r2SCAN+U run on CsNiPdF5 (Imma) finished: density = 5.07 g/cm³, decomposition energy (negative if stable) = -13 meV atom⁻¹